We ran r2SCAN+U on Bi2NiTcO6 in C2/c and found that its modulus of elasticity in shear is 60 GPa and its E-modulus is 156 GPa. We ran r2SCAN+rVV10 on LaAsP in P21/c, no. 14 and found that its modulus of elasticity in shear is 44 GPa and its E-modulus is 109 GPa. When AgZn2InSe4 in Pmn21, no. 31 is calculated with r2SCAN+rVV10, the modulus of elasticity in shear is 20 GPa and the E-modulus is 53 GPa. When Ru3SnC in Pm-3m, no. 221 is calculated with r²SCAN, the modulus of elasticity in shear is 146 GPa and the E-modulus is 370 GPa. When ScRe2 in Fd-3m, no. 227 is calculated with r²SCAN, the modulus of elasticity in shear is 74 GPa and the E-modulus is 201 GPa. When CdIn2SnAs4 in I-42m, no. 121 is calculated with r2SCAN+rVV10, the modulus of elasticity in shear is 27 GPa and the E-modulus is 70 GPa. We ran r2SCAN+U on rutile manganese difluoride in P42/mnm, no. 136 and found that its modulus of elasticity in shear is 30 GPa and its E-modulus is 80 GPa. Measurements on it find a shear modulus of 30.8 GPa (rutile, 298 K, Hill average from single-crystal elastic constants, ultrasonic pulse). When ScAlCO in P63mc, no. 186 is calculated with r²SCAN, the modulus of elasticity in shear is 128 GPa and the E-modulus is 312 GPa. When GaAl4Sb5 in I-4, no. 82 is calculated with r2SCAN+rVV10, the modulus of elasticity in shear is 33 GPa and the E-modulus is 82 GPa. We ran r²SCAN on Pr3Pt8Ga3 in C2/m, no. 12 and found that its modulus of elasticity in shear is 38 GPa and its E-modulus is 104 GPa. We ran r²SCAN on Ca3Al2Sb4 in Pnnm, no. 58 and found that its modulus of elasticity in shear is 26 GPa and its E-modulus is 64 GPa. We ran r2SCAN+rVV10 on In3AsSe6 in P-1, no. 2 and found that its modulus of elasticity in shear is 11 GPa and its E-modulus is 28 GPa.